Computed values

According to r2SCAN+rVV10, isolated Cr atom on defective free-standing ML 1T-HfSe2 (one V_Se, upper Se sublayer) (adsorbed state for incidence from below) (remark: the spin state depends on the k-mesh) has a Hirshfeld moment on Cr of 3.91 μB and a spin moment of the whole cell (N↑ − N↓) of 2 μB.

At the RPBE level, Cr_Fe at the 1/2⟨111⟩ screw dislocation in cubic Fe in Im-3m (1/2⟨111⟩ dislocation, line along ⟨111⟩, one defect every 7.4 Å along the dislocation) (remark: functionals differ widely in iron) shows a Hirshfeld moment on the Cr atom at the dislocation core of 1.90 μB.

According to r2SCAN+rVV10, one Cr adatom on free-standing graphene with a V2(H)4 divacancy, i.e. one H bonded to each of the 4 rim atoms (at the global minimum of the potential energy surface) (remark: the spin state depends on the k-mesh; a lower state that displaces an atom of the sheet isn't counted) has a Hirshfeld moment on Cr of 2.88 μB and a spin moment of the whole cell (N↑ − N↓) of 2 μB.

According to r2SCAN+rVV10, one Cr atom on suspended single-layer 1T-HfS2 with a closest-spaced pair of V_S, one per face (transition state for permeation through the layer) (remark: the spin state depends on the k-mesh) has a Hirshfeld moment on Cr of 4.17 μB and a spin moment of the whole cell (N↑ − N↓) of 4 μB.

According to r2SCAN+rVV10, one chromium atom on an unsupported, defect-free monolayer of 1T-TiS2 (where the adatom comes to rest) (remark: the spin state depends on the k-mesh) has a Hirshfeld moment on Cr of 3.78 μB and a spin moment of the whole cell (N↑ − N↓) of 4.94 μB.